Calculations on tetragonal Cs₂AuAsI₆ in P4/mmm with MACE-MPA-0 (machine-learned potential) yield a bulk elastic modulus of 16 GPa.
Calculations on monoclinic TiSiO₄ in C2 with rigid-ion Morse (force field) (remark: without LO-TO splitting) yield a highest phonon wavenumber at q = 0 (without LO–TO splitting) of 1066 1/cm.